DFT results

Q: What does PET-OMat-S (machine-learned potential) give for orthorhombic Ir2Fe3Cr3N2 (space group Fmmm)?
A: The B_0 is 146 GPa.

Q: What does GGA-PBEsol give for CrCu3TeSe3 (space group R3m)?
A: The B_0 is 38 GPa.

Task: estimate the MACE-MPA-0 (machine-learned potential) result for BaLaNiO4 (space group I4mm).
Answer: B_0 99 GPa

Q: What does HSE give for trigonal Sc3As2S (space group P-3m1)?
A: The B_0 is 95 GPa.

Task: estimate the DFT-LDA result for KRbSnCl6 (space group P3m1).
Answer: B_0 20 GPa

Task: estimate the r²SCAN result for cubic InCuPtHf (space group F-43m).
Answer: B_0 164 GPa

Task: estimate the GGA-PBEsol result for TeO3 (space group R-3c) (at 4 GPa).
Answer: B_0 119 GPa

Task: estimate the GGA-PBEsol result for trigonal Sn2Pb3MgTe6 (space group P3m1).
Answer: B_0 46 GPa